We ran HSE06-D3(BJ)//r2SCAN+rVV10 on the etch step (*Ge)2GeBr2 + HF(g) → (*Ge)GeBr2F + *GeH (HF breaking the Ge-Ge back bond; once the site has reacted with 1 Br2) on Ge(111), with one Br on each top Ge atom (1.25 nm² cell) (remark: r2SCAN+rVV10 missed its lab check on barriers; a barrierless path may exist; a higher saddle may lie on the way; an adsorbed atom starts beneath the surface; includes the strain of a crowded layer; its electronic state is in doubt; other bonds change too; the path was followed in a higher electronic state; the saddle covers only a later part of the step; the saddle covers only part of the step) and found that its reverse activation energy is 0.47 eV.
We ran r2SCAN+rVV10 on the band of the rock of CH3 bonded to C (mixed with the symmetric Mo-N stretch of N bonded to C and Mo; the highest in wavenumber of 5 such; one mode per cell) at the reacting site after the step Si-H* + Mo(NtBu)2(NMe2)2 → Si-Mo(NtBu)2(NMe2)* + HNMe2 on 2×1-reconstructed (100) face of silicon with one hydrogen atom chemisorbed on every dimer atom (1.2 nm² surface cell) (remark: the product may have lower forms) and found that its participation of the named motion in the band is 53 %.
We ran LAK on r2SCAN geometries on a Zn atom (bonded to 3 O; 3.49 Å from the defect) at an O vacancy holding one H (charge +1; as H on metal; the missing O was bonded to 4 Zn; nearest metals Zn at 1.8 Å, Zn at 1.9 Å, Zn at 2.6 Å, Zn at 2.7 Å and Zn at 3.1 Å) in gallium zinc oxide (amorphous, 1 Ga per 5 Zn) (remark: such values missed their lab check; a learned potential made the glass) and found that its electric quadrupole interaction constant C_Q(⁶⁷Zn) is 53.6 MHz.
When a free-standing 0.76 nm thick (111) film of cubic cobalt monosilicide (P213, #198) (asymmetric 12-layer slab, Co-terminated top cut 0.71 Å above the underlying Si layer, ordered F adlayer of 3 atoms nm⁻² on top) is calculated with RPBE on rescaled r2SCAN geometries (remark: this method missed its lab check on elements' work functions), the (Φ_top + Φ_bottom)/2 is 5.07 eV.